Boltzmann equation in PET-MAD, on a structure that the potential relaxed and DFT didn't predicts that Be3N2 (space group P63/mmc) (temperature: 300, grain: 20) has an orientationally averaged κph at T = 300 K from the BTE with MLIP force constants of 19.41 W/(m K), a maximum directional lattice thermal conductivity κ_lat at T = 300 K (BTE with MLIP force constants) of 20.94 W/(m K), a phonon thermal conductivity κph in the direction where it is lowest, from the Boltzmann equation with an ML potential at 300 K of 18.65 W/(m K), a ratio of largest to smallest principal lattice thermal conductivity at 300 K from the phonon Boltzmann equation with a machine-learnt potential of 1.12, an average lattice thermal conductivity without isotope scattering at 300 K from the Boltzmann transport equation with a machine-learned interatomic potential of 19.62 W/(m K) and a MLIP-BTE average phonon linewidth normalized by frequency at 300 K of 2.90 %.
DD-RSH-CAM predicts that cubic Be6 N3 P1 (space group Ia-3) has a calculated DD-RSH-CAM Eg(min. direct) − Eg(fundamental) of 0.00 eV.
r2SCAN+rVV10 predicts that cubic ordered Ba2AuAs0.25P0.75 (space group Pm-3m) (temperature: 300) has a κL along the highest-κ direction at 300 K (r2SCAN, BTE) of 1.14 W/(m K), a directionally averaged lattice thermal conductivity κl at 300 K for a monoisotopic composition (Peierls–Boltzmann equation, r2SCAN) of 1.14 W/(m K), a relative weight of four-phonon processes in the scattering of heat-conducting phonons at 300 K (r2SCAN Boltzmann transport) of 13.2 %, a mean free path above which phonons carry half of the heat at 300 K (Boltzmann transport, r²SCAN) of 5.7 nm, an aa component of the lattice thermal conductivity tensor at 300 K (BTE with r2SCAN force constants) of 1.14 W/(m K) and a κph(300 K) parallel to b from the Peierls–Boltzmann equation at the r²SCAN level of 1.14 W/(m K).
DFT-r2SCAN predicts that rhombohedral Ga1 O4 Pd2 V1 (space group R-3m) has a chroma C* of 10, a L* of 62, a red–green coordinate a* of -6, a CIELAB yellow-blue coordinate b* of 8, a smallest principal value of ħω_p of 0.71 eV and a ratio of the second-largest to the largest principal plasma energy of 0.87.
DFT-HSE06 gives trigonal ordered Ba0.5Ca0.5SnTeO6 (space group P-3) a calculated Eg (direct) of 4.74 eV.
r2SCAN+U predicts that tetragonal Ge1 O6 Ti1 V1 (space group P4_2nm) has a largest site-resolved magnetic moment of 0.81 μB, a magnetization of 0.00 T and a magnetic energy difference ΔE = E_other − EFM (lowest-energy other order) of -5 meV per magnetic atom.
DFT-r2SCAN predicts that MgNi3O7 (space group P63) has an average volume per atom of 10.0 A^3/atom.
r2SCAN+rVV10 gives the (110) surface of Zn2AsI (space group I-42d) an E_surf of 0.47 J/m^2.
DFT-r2SCAN gives tetragonal ordered MgHg0.5Cd0.5ZnAs2 (space group I4_1cd) a magnetic moment of 0.00 μ_B/atom.
DFT-r2SCAN predicts that rhombohedral Gd1 Lu1 O3 (space group R-3) has a calculated Eg (direct) of 4.57 eV.
DFT-r2SCAN gives SiAsTe3 (space group R3m) a calculated E_gap of 0.00 eV.
G₀W₀@r2SCAN predicts that rhombohedral Bi3 Sb6 Sn1 (space group R3m) (start: r²SCAN) has an excited-electron lifetime at 2 eV from one-shot GW of 17.1 fs, an electron IMFP at 2 eV (G0W0) of 13.7 nm, a quasihole lifetime at 2 eV from one-shot GW of 9.4 fs and an inelastic scattering length of holes at 2 eV in the G0W0 approximation of 6.4 nm.
r2SCAN+U predicts that monoclinic Cu2 Mo1 O4 (space group C2/c) has an E_form of -1.32 eV/atom.
DFT-HSE06 gives monoclinic B4 C1 (space group Cm) a calculated Eg (direct) of 4.14 eV. As measured, B4 C1 (icosahedral, R-3m) has a band gap of 2.0 eV.
DFT-r2SCAN gives a (01-11)-oriented surface of trigonal Ca1 Os9 Pt3 Sb36 Sr2 (space group P-3) (remark: may be polar) an E_surf of 1.16 J/m^2.
Boltzmann equation in r2SCAN+U gives Cu2NiO2 (space group C2/c) a coherence fraction κC/κL at 300 K (r2SCAN+U, BTE) of 3.84 % and a mean phonon Γ/ω (r2SCAN+U, 300 K) of 1.7 %.